monoclinic AsCaN4P (space group Cc, monoclinic) / r2SCAN+D4 (remark: doubtful: it includes the strain energy of another functional's geometry) / energy of mixing ΔE_mix (reference states: CaP2N4 and CaAs2N4, both in space group Cc): 11.54 meV/atom